Crystal	Space group	System	Theory	Remark	Result
trirutile Ta2VO6	-	under biaxial strain of +1% in the (001) plane	PBEsol+DMFT	not the ground state	largest persistent d-electron local moment in the paramagnet 2.894 μ_B; highest instantaneous on-site magnetic moment of the d electrons 2.994 μ_B
orthorhombic Hf2MnNi2	Immm	-	SCAN	doubtful: it includes the strain energy of another functional's geometry	formation energy from the elements -0.40 eV/atom
Hf2VS2Se4	P-3m1	+1.6% uniaxial strain along [0001], other dimensions held	r2SCAN+rVV10	-	magnetization M 0.12 μB/atom
tetragonal Sc2NiCu2	I4/mmm	-	MACE-MPA-0 (machine-learned potential)	-	G_VRH 41.12 GPa; VRH-averaged elastic modulus E 108.5 GPa; c11 149.6 GPa; c12 87.70 GPa; c13 75.44 GPa; c33 129.3 GPa